First-principles data

* an isolated pair of neutral B and Se atoms, lowest electronic state found, head-on collision, by centre-of-mass energy: scalar-relativistic LDA (remark: not checked against measurements) distance of closest approach (at 1000 eV) 0.3516 Å, distance of closest approach (at 3000 eV) 0.2109 Å